Computed values

SnAu in Pm-3m, (110) surface, 9.9 Å film by DFT (PBEsol) → calculated electronic band gap 0.00 eV [experiment: bulk SnAu (B8_1, P63/mmc): band gap = 0 eV (a metal, no gap)]